First-principles data

compound; symmetry; case; theory; net Bader charge of the Mn atom in the transition state [e]; Mn magnetic moment at the saddle point [Bohr magnetons]; saddle-point relaxation volume [Å3]; closest Mn-B contact in the saddle-point configuration [Å]; closest Mn-Ti contact in the saddle-point configuration [Å]
TiB2; P6/mmm; Mn migration by the vacancy mechanism, on Ti's site, paired with a vacancy of Ti; r2SCAN meta-GGA; 0.80; 2.83; 3.1; 2.26; 2.54